Within PBEsol ΔSCF on r²SCAN+rVV10 geometries, a Cl atom (bonded to Al, and to Ir of the surface) of intact adsorbed AlCl3 on Ir(111), with a quarter layer of O in fcc hollows (2×2) (coverage 0.98 per nm²) (remark: its lab check passed, but had no case like this) is found to have a core-level Cl 2p3/2 binding energy (from the Fermi level, calibrated to one measured line) of 198.57 eV.
Within RPBE ΔSCF on r²SCAN+rVV10 geometries, a Cl atom (bonded to H, and to Ru of the surface) of intact adsorbed HCl on bare Ru(0001) (coverage 0.99 per nm²) (remark: at best metastable, as a reacted form is lower) is found to have a core-level Cl 2p3/2 binding energy (from the Fermi level, calibrated to one measured line) of 200.43 eV.